First-principles data

| Formula | System | Theory | Remark | Transition level above valence band of amorphous InGaZnO4 (+4/+3) [eV] |
|---|---|---|---|---|
| complex of one oxygen vacancy and added NH near the boundary between an amorphous SiO2 film and the underlying amorphous InGaZnO4 (atomistic model 2) | 1.7 Å from interface 1 on the amorphous SiO2 side | hybrid DFT (HSE06) | one site in one model; one charge is only metastable; the passivant doesn't stay bonded at the defect; includes a wider rearrangement of the stack; this method missed its lab check | -0.77 |